Calculated properties

According to DFT (PBE), cubic SrHfO3 (space group Pm-3m) (at 2 GPa) (remark: doubtful) has a frequency of the lowest Γ-point optical mode (negative values denote imaginary frequencies) of 17.93 1/cm.
According to vdW-DF-cx, Ba3Mo2O7 (space group I4/mmm, tetragonal) has a frequency of the lowest Γ-point optical mode (negative values denote imaginary frequencies) of 76.06 1/cm.
According to PET-OMat-S (machine-learned potential), tetragonal tungsten disilicide (space group I4/mmm, tetragonal) has a frequency of the lowest Γ-point optical mode (negative values denote imaginary frequencies) of 255.2 1/cm.
According to DFT (PBEsol), Sb2Sn2O7 (space group Fd-3m, cubic) has a frequency of the lowest Γ-point optical mode (negative values denote imaginary frequencies) of -207.9 1/cm.
According to DFT (PBEsol), Ga3AsP2O12 (space group C2) (-0.8% biaxial strain in the (100) plane) has a frequency of the lowest Γ-point optical mode (negative values denote imaginary frequencies) of 48.80 1/cm, a relative permittivity εr (electronic contribution, averaged over directions) of 2.899 and a n_avg (long-wavelength limit, mean over directions) of 1.703.
At the DFT (r2SCAN) level, FeMn3 (space group Pm-3m, cubic) (remark: doubtful) shows a frequency of the lowest Γ-point optical mode (negative values denote imaginary frequencies) of 162.7 1/cm.
At the PET-OMAD-S (machine-learned potential) level, ordered Si0.5Ge0.5 (space group R-3m, rhombohedral) shows a frequency of the lowest Γ-point optical mode (negative values denote imaginary frequencies) of 69.62 1/cm.
At the SevenNet-0 (machine-learned potential) level, PdPt3SiGe3 (space group Pm, monoclinic) shows a frequency of the lowest Γ-point optical mode (negative values denote imaginary frequencies) of 17.61 1/cm.
At the MACE-MPA-0+D3(BJ) (machine-learned potential) level, In2Ga2AlSb5 (space group R3m) (+1.5% biaxial strain in the (0001) plane) shows a frequency of the lowest Γ-point optical mode (negative values denote imaginary frequencies) of 28.08 1/cm.
At the GFN1-xTB (tight binding) level, AlB5P6 (space group Cm, monoclinic) shows a frequency of the lowest Γ-point optical mode (negative values denote imaginary frequencies) of 154.2 1/cm.
At the DFT (PBE) level, SiSeH2 (space group P4/mmm) shows a frequency of the lowest Γ-point optical mode (negative values denote imaginary frequencies) of -31.85 1/cm.
According to PBE+D3(BJ), Mg2AsI (space group R3m) has a frequency of the lowest Γ-point optical mode (negative values denote imaginary frequencies) of 40.35 1/cm.
According to DFT (PBE), lead carbonate (space group R3m, rhombohedral) has a frequency of the lowest Γ-point optical mode (negative values denote imaginary frequencies) of 52.85 1/cm.
At the DFT (r2SCAN) level, CuSn (space group P63/mmc, hexagonal) (keeping the AuSn lattice) shows a frequency of the lowest Γ-point optical mode (negative values denote imaginary frequencies) of 45.81 1/cm.
According to PET-MAD-S 1.6 (machine-learned potential), Al6P5As (space group P3m1, trigonal) has a frequency of the lowest Γ-point optical mode (negative values denote imaginary frequencies) of 57.78 1/cm.
At the rigid-ion Morse (force field) level, ScZnAlO4 (space group R3m, rhombohedral) (-3% (0001) biaxial strain) shows a frequency of the lowest Γ-point optical mode (negative values denote imaginary frequencies) of 119.8 1/cm.